DFT results

We ran r2SCAN with half a core hole on an O atom (of a hydroxyl; neighbours Ga at 1.92 Å (which has 4 O), Zn at 2.16 Å (5 O); H at 0.975 Å; 0.97 Å from the defect) at interstitial H (charge +1; as a hydroxyl; nearest metals Ga at 2.3 Å, Zn at 2.4 Å, Zn at 2.6 Å, In at 2.8 Å and In at 2.8 Å) in amorphous InGaZnO4 (1 eV broadening, energy scale calibrated to ZnO's measured peak) (remark: not checked against measurements; a learned potential made the glass; includes a lasting rearrangement of the glass) and found that its oxygen K-shell absorption cross-section σ at the spectrum's only peak is 1.23 Mb.